First-principles data

LaMn12 (I-4m2) was studied in r²SCAN, where its cell volume per atom equals 16.7 A^3/atom.
Within r²SCAN, WMn₂Si (Fm3̄m) is found to have a G of 158 GPa, an elastic modulus of 404 GPa, a Poisson's ratio of 0.28, a density of 11.2 g/cm3, a bulk modulus of 300 GPa and an elastic anisotropy index Aᵁ of 0.00.
Within r²SCAN+U, Ti₄La₅O₁₅ (P2₁/c) is found to have an elastic stiffness constant C46 of 6.5 GPa.
MgLa₃O (Pmmm) was studied in r²SCAN+rVV10, where its unscreened Drude plasma energy equals 3.66 eV, its minimum Drude plasma frequency over polarization directions equals 3.25 eV, its energy of the lowest plasmon mode equals 11.18 eV, its plasmonic quality factor −ε1/ε2 at 633 nm equals 0.58, its opaque-surface solar absorptance α_sol equals 36 % and its T_vis of a 10 nm film equals 33 %.
Within r²SCAN+rVV10, C10H12ClNO3S (P-1) is found to have a minimum hydrogen–nitrogen bond distance d_min of 1.02 Å, a minimum carbon–hydrogen bond distance d_min of 1.08 Å, a minimum carbon–oxygen bond distance d_min of 1.21 Å, a C–C nearest-neighbor distance of 1.39 Å, a minimum oxygen–sulfur bond distance d_min of 1.43 Å and a minimum carbon–chlorine bond distance d_min of 1.73 Å.
Within r²SCAN, BaTiP₂O₈ (P3̄m1) is found to have a cell volume per atom of 14.1 A^3/atom.
GaPt₂Ge (Pmmn) was studied in r²SCAN, where its minimum platinum–germanium bond distance d_min equals 2.55 Å and its minimum platinum–gallium bond distance d_min equals 2.60 Å.
PdRh₅Fe₂ (I4/mmm) was studied in r²SCAN, where its minimum iron–rhodium bond distance d_min equals 2.68 Å, its minimum rhodium–palladium bond distance d_min equals 2.68 Å and its Rh–Rh nearest-neighbor distance equals 2.68 Å.